DFT results

With LDA, we obtain for Y$_{2}$Sc$_{3}$InN$_{6}$ [Cm] a calculated smallest direct gap of 0.511 eV.